First-principles data

formula; symmetry; theory; result
UI3Cl; C2/m; HSE06 hybrid DFT; calculated band gap 2.0 eV
monoclinic TiTaTe₄; #10; r²SCAN+rVV10; states at Fermi level with spin-orbit coupling 0.56 per eV per atom
orthorhombic CaBi₂S₄; #62; r²SCAN+rVV10; volume 25 Å³ per atom
monoclinic SrAl₂TeO₆; #15; r2SCAN meta-GGA; volume 14 Å³ per atom
Pd6AlGe; P4/mmm; r2SCAN meta-GGA; "absorption of a small sphere in water (400 to 700 nm) 11 μm²/μm³; absorption of a small sphere in water (700 to 1350 nm) 3.4 μm²/μm³"
KAuI4; P21/c; r²SCAN+rVV10; mean electron effective mass 0.41 electron masses
Pd5Bi; Cmme; r2SCAN meta-GGA; mean interband ε2 from 800 to 2500 nm 54
SrCaPdSi3; Fmmm; r2SCAN meta-GGA; volume 22 Å³ per atom
monoclinic Cs₂Y₂UTe₆; #12; r²SCAN+rVV10; "nearest neighbours (U–Te) 3.07 Å; nearest neighbours (Y–Te) 3.09 Å; nearest neighbours (Cs–Te) 3.79 Å"
orthorhombic HgZnSe₂; #31; r²SCAN + SOC; "valence spin splitting 0.00 meV; valence spin splitting coefficient α 0.06 eV Å; conduction spin splitting 0.00 meV; conduction spin splitting coefficient α 0.23 eV Å"
tetragonal BaNiZnGa₂; #123; r2SCAN meta-GGA; "field gradient Vzz (Ba) -2.19 ×10²¹ V/m²; field gradient's asymmetry (Ba) 0.00; quadrupole coupling size (Ba) 12.5 MHz; highest NQR line (Ba) 6.24 MHz; field gradient Vzz (Ni) -0.83 ×10²¹ V/m²; field gradient's asymmetry (Ni) 0.00"
orthorhombic BaLa₂MnN₄; #63; r2SCAN meta-GGA; "quadrupole coupling size (La) 23.6 MHz; highest NQR line (La) 5.02 MHz; field gradient Vzz (Mn) 4.12 ×10²¹ V/m²; field gradient's asymmetry (Mn) 0.20; quadrupole coupling size (Mn) 32.9 MHz; highest NQR line (Mn) 9.79 MHz"